DFT results

Compound  Case  Method  Remark  Segregation energy from a substitutional site in bulk Mo (negative if bound) [eV]
Sn impurity at the bcc-Mo Σ13(510)[001] STGB  substitutional at a Mo site 3.0 Å from the GB plane, one solute per 0.76 nm²  r²SCAN  this method missed its lab check  0.10